We ran HSE on In-site Mo (MoIn) in a-O$_{0.5714}$In$_{0.1429}$Ga$_{0.1429}$Zn$_{0.1429}$ (remark: this method failed its lab check; a learned potential made the glass) and found that its standard deviation of the (+3/+2) trap level above E$_{V}$ among sites is 0.52 eV.

When substitutional Cr on the Al site in amorphous O$_{62.5}$Al$_{25}$Hf$_{12.5}$ is calculated with HSE (remark: this method failed its lab check; a learned potential made the glass), the standard deviation of the (+3/+2) trap level above E$_{V}$ among sites is 0.38 eV and the standard deviation of the (+3/+1) trap level above E$_{V}$ among sites is 0.27 eV.

We ran HSE on interstitial H in amorphous WO3 (remark: this method failed its lab check; a learned potential made the glass; the carrier often lies away from the defect) and found that its standard deviation of the (+1/0) trap level above E$_{V}$ among sites is 0.22 eV, its standard deviation of the (0/-1) trap level above E$_{V}$ among sites is 0.18 eV and its standard deviation of the (+1/-1) trap level above E$_{V}$ among sites is 0.17 eV.

We ran HSE on Mn on Sn's site in amorphous SnO2 (remark: this method failed its lab check; a learned potential made the glass) and found that its standard deviation of the (0/-1) trap level above E$_{V}$ among sites is 0.32 eV.